[transition-state theory on r²SCAN+rVV10] amorphous TiO2, reaction Ti-O + NH3 → Ti-NH2 + H-O of one molecule with one Ti-O bond, at one 1.92 Å bond picked for a low transition state, with the attacked Ti bonded to 5 O, and the leaving O to 3 Ti at angles of 105° and 114° to the bond (remark: not checked against measurements; a learned potential made the glass; other bonds change too; the search is unsure in glasses with a metal; includes the molecule's move from another atom, where it may react more easily; the attacked bond doesn't fully break; no tunnelling or back reaction): lg k at 400 °C (rate constant k in s⁻¹, reactant molecule already beside the bond) = 4.7, lg k at 900 °C (rate constant k in s⁻¹, reactant molecule already beside the bond) = 8.2
[r²SCAN with half a core hole] amorphous InGaZnO4 quenched at 270 K/ps, O atom (neighbours Zn at 1.87 Å (which has 4 O), Zn at 1.94 Å (4 O), In at 2.03 Å (5 O)), non-defective cell, melt-quench realization 3, spectrum broadened by 1 eV, photon energies calibrated using the experimental ZnO peak (remark: such values missed their lab check; a learned potential made the glass): oxygen K-edge XAS onset (0.25 Mb cross-section threshold) = 531.47 eV, E_centroid (O K-edge XAS, 528–548 eV) = 538.75 eV, location of the 1st of 4 maxima in the O K-edge absorption cross-section = 534.3 eV, photon energy of O K-edge absorption peak 2 of 4 = 536.6 eV, O K-edge absorption peak energy (3rd of 4 peaks) = 539.5 eV, O K-edge XANES peak energy (peak 4 of 4) = 545.3 eV
[ωB97M-V//ωB97X-D3(BJ)] gaseous AlCl2(NiPr2), name: dichloro(diisopropylamido)aluminium: N 2p contribution to the orbital from which the electron is removed in vertical ionisation = 70 %, C 2p contribution to the orbital from which the electron is removed in vertical ionisation = 15 %, Al 3p contribution to the orbital from which the electron is removed in vertical ionisation = 5 %, RMS radius of the vertically ionized orbital = 1.6 angstrom
[r²SCAN+rVV10] clean Cu(111) surface, reaction Ru(tmm)(CO)3 → Ru(tmm)(CO)2* + CO* (Ru(tmm)(CO)3 = tricarbonyl(trimethylenemethane)ruthenium) at a full inhibitor layer of trichloro(propyl)silane (bound by Si(nPr)Cl3 → SiC3H7Cl2* + Cl*; 2.0 per nm²), A = 1.48 nm² per cell (remark: a spectator ligand has slipped on or left its metal; the inhibitors move aside, over an unknown barrier): transition-state Ru–C distance (reacting atoms) = 2.69 angstrom, transition-state C–Cu distance (reacting atoms) = 1.92 angstrom
[a mean-field microkinetic model on RPBE//rev-vdW-DF2 (worse than guessing on published processes)] thermal ALD cycle TiF4 → purge → Al(CH3)3 → purge for Al3Ti on the Al-terminated (110) surface of Al3Ti, doses: 10 Pa for 2 s then 100 Pa for 10 s, with 5 s purges (remark: this model missed its lab check; saturation is unsure, as dense layers rebuild the surface; no growth of Al3Ti, with solid TiC favoured; that may be false, as this functional puts deposition too far uphill; not yet steady): net number of Al atoms deposited per unit area per cycle at 200 °C = -0.089 atoms/nm², net number of Ti atoms deposited per unit area per cycle at 200 °C = 0.00 atoms/nm²
[r²SCAN+rVV10] NH3 adsorbed on bare bixbyite-structured Y2O3(111), molecularly adsorbed at 0.52 per nm²: adsorption energy, negative when adsorption is favourable = -0.99 eV
[HSE06 on r²SCAN geometries] amorphous In-Ga-Zn oxide (In:Ga:Zn = 2:3:1), Ga atom (bonded to 4 O; 3.61 Å from the defect) at an O vacancy (charge 0; the missing O was bonded to 1 In, 1 Ga and 1 Zn; nearest metals Ga at 1.4 Å, Zn at 2.0 Å, In at 2.0 Å, In at 3.3 Å and Zn at 3.4 Å) (remark: such values missed their lab check; a learned potential made the glass; the sign means little, as η is near 1): ⁷¹Ga quadrupolar coupling constant C_Q = 17.3 MHz
[HSE06] H_i point defect near the interface of a-HfO2 on a-Al2O3, depth of 2.3 Å in amorphous HfO2 from interface 2, 1 O neighbor(s) in charge state +1, 2 Hf neighbor(s) in charge state -1 (remark: one site in one model; the H stays a proton, with its electrons on the stack's own atoms): net spin magnetic moment in charge state 0 = 1 Bohr magnetons, shortest bond length of the H atom, to O, charge state 0 = 0.970 angstrom, IAO charge on the hydrogen atom (q = 0) = 0.38 e, Hirshfeld spin moment of the Hf atom carrying the most spin, charge state 0 = 0.61 Bohr magnetons